Computed values

| compound | space group | case | theory | remark | result |
|---|---|---|---|---|---|
| Ga2Al2SiO8 | C2/m | neutral Al vacancy, 26-atom cell | PBEsol | - | net spin moment of the cell 3 μB; largest spin moment on one atom 0.541 μB |
| HfZr2TiO8 | P-42m | Y substituting for Zr (Y_Zr), 1 of 4 replaced | PBEsol | - | net spin moment of the cell 0.999 μB; largest spin moment on one atom 0.079 μB |
| Cd3Zn3S4Se2 | P3m1 | Bi substituting for Cd (Bi_Cd) (site 2 of 3), 1 of 9 replaced | PBEsol | doubtful: the moment doesn't fit the electron count, so bands are partly filled on this k-mesh | net spin moment of the cell 0.778 μB; largest spin moment on one atom 0.163 μB |
| willemite-II silicon nitride | I-43d | neutral vacancy on the Si sublattice (V_Si), 28-atom supercell | PBEsol | - | net spin moment of the cell 4 μB; largest spin moment on one atom 0.440 μB |
| lithium orthovanadate | Pmn2_1 | neutral interstitial Cu (Cu_i), 32-atom supercell | r2SCAN | - | net spin moment of the cell 1 μB; largest spin moment on one atom 0.433 μB |
| Ga3PAs2 | P3m1 | neutral vacancy on the P sublattice (V_P), 24-atom supercell | WC | doubtful | net spin moment of the cell 0.186 μB; largest spin moment on one atom 0.011 μB |
| Na2ZnS2 | Ibam | neutral vacancy on the Zn sublattice (V_Zn), 30-atom supercell | PBE | doubtful: the moment doesn't fit the electron count, so bands are partly filled on this k-mesh | net spin moment of the cell 1.609 μB; largest spin moment on one atom 0.177 μB |
| Al3GaO6 | Cm | Zn substituting for Al (site 1 of 3), 1 in 9 | r2SCAN | - | net spin moment of the cell 1 μB; largest spin moment on one atom 0.144 μB |
| half-Heusler titanium cobalt antimonide | - | neutral vacancy on the Ti sublattice (V_Ti), 24-atom supercell | PBEsol | doubtful | net spin moment of the cell 2 μB |
| reidite (ZrSiO4) | I41/a | neutral Zr vacancy, 24-atom cell | PBEsol | doubtful: the moment doesn't fit the electron count, so bands are partly filled on this k-mesh | net spin moment of the cell 2.899 μB; largest spin moment on one atom 0.762 μB |
| TaNbP2O10 | P4mm | neutral vacancy on the O sublattice (V_O) (site 3 of 4), 28-atom supercell | LDA | doubtful: the moment doesn't fit the electron count, so bands are partly filled on this k-mesh | net spin moment of the cell 1.199 μB; largest spin moment on one atom 0.583 μB |
| Sn3GeO8 | Pmmm | P substituting for O (P_O) (site 1 of 4), 1 of 16 replaced | mBJ | - | net spin moment of the cell 1 μB; largest spin moment on one atom 0.449 μB |
| InAl5N6 | Cm | neutral N vacancy (site 5 of 6), 24-atom cell | PBEsol | doubtful | net spin moment of the cell 0.312 μB; largest spin moment on one atom 0.027 μB |
| BST50 | Cm | P substituting for O (P_O) (site 3 of 4), 8.33% P-doped | PBEsol | doubtful | net spin moment of the cell 0.999 μB |
| tungsten diselenide | - | neutral vacancy on the W sublattice (V_W) in a sheet, 36-atom supercell | r2SCAN | doubtful: the moment doesn't fit the electron count, so bands are partly filled on this k-mesh | net spin moment of the cell 1.324 μB; largest spin moment on one atom 0.074 μB |
| LiC | Immm | N substituting for C (N_C), 1 of 16 replaced | PBEsol | doubtful: the moment doesn't fit the electron count, so bands are partly filled on this k-mesh | net spin moment of the cell 0.776 μB; largest spin moment on one atom 0.078 μB |